We ran transition-state theory on optB88-vdW//r2SCAN+rVV10 on the reaction O-H* + TiCl4 → O-TiCl3* + HCl at a full inhibitor layer of acetic acid (bound by AcOH + OH* → C2H3O2* + H2O; 3.4 per nm²), less one molecule per cell, on amorphous SiO2 with 4.1 OH per 100 Å² of surface (1.45 nm² supercell, gas pressure 10 Pa) (remark: not checked against measurements; one patch of a glass that a learned potential made; the slab has a lower form; with estimated vibrations) and found that its log10 of the net rate per site in s⁻¹ at 150 °C, ignoring competing reactions is 0.7, its log10 of the net rate per site in s⁻¹ at 250 °C, ignoring competing reactions is 0.6 and its log10 of the net rate per site in s⁻¹ at 350 °C, ignoring competing reactions is 0.5.